First-principles data

We ran DFT-r2SCAN on AuBaGa₂Pd (No. 129) and found that its absorption of a small sphere in water (400 to 700 nm) is 28 μm²/μm³ and its absorption of a small sphere in water (700 to 1350 nm) is 4.4 μm²/μm³.
We ran DFT-r2SCAN on Au₄Ca₂Pd₃ (No. 69) and found that its absorption of a small sphere in water (400 to 700 nm) is 21 μm²/μm³ and its absorption of a small sphere in water (700 to 1350 nm) is 4.6 μm²/μm³.
When B₂Ni₄Y (No. 136) is calculated with DFT-r2SCAN, the absorption of a small sphere in water (400 to 700 nm) is 16 μm²/μm³ and the absorption of a small sphere in water (700 to 1350 nm) is 3.7 μm²/μm³.
We ran DFT-r2SCAN on Nb₇Zr (No. 166) and found that its absorption of a small sphere in water (400 to 700 nm) is 14 μm²/μm³ and its absorption of a small sphere in water (700 to 1350 nm) is 3.9 μm²/μm³.